Simulation summary

compound	space group	system	experiment	method	remark	result
InAl4P3As2	Cm	neutral Al interstitial, 30-atom cell, from the pure elements	-	MACE-MPA-0 (machine-learned potential)	doubtful	ΔE_f 1.95 eV
NbSi8Ti2V	No. 21	-	-	PW91	doubtful: it includes the strain energy of another functional's geometry	mixing energy relative to TiVSi4 and TiNbSi4 in the F222 structure 2.030 meV/atom
Hf3O8Zr	No. 115	tantalum atom occupying a hafnium lattice site (Ta_Hf) (site 1 of 2), 16.7% Ta doping	-	LAK	-	total spin moment per cell 1 μB; largest single-site spin moment (m_max) 0.719 μB
Mg2SSe	No. 115	iodine atom occupying a selenium lattice site (I_Se), 1 out of 8	-	PBE+D3(BJ)	doubtful: it includes the strain energy of another functional's geometry	substitution energy 1.93 eV
Sb2Se3	No. 62	ultrathin sheet, 1L	-	PBE+D3(BJ)	-	mean nearest-neighbor separation 2.718 Å; distance between the outermost atomic planes 6.291 Å; lattice constant a 3.993 Å; lattice parameter b 9.688 Å
OsP4Ru	No. 14	-	-	PET-OMat-S (machine-learned potential)	-	formation energy from the elements -0.57 eV per atom
BaBiHfSb(11-20) slab	No. 160	6.6 Å thick	-	PET-OMat-S (machine-learned potential)	-	surface energy σ 0.53 J m⁻²
N4Sn3	No. 159	-	N4Sn3 (γ, spinel, Fd-3m): band gap 1.55 eV	HSE06	-	calculated width of the largest electronic gap close to E_F 1.544 eV; calculated energy gap between occupied and unoccupied states 1.544 eV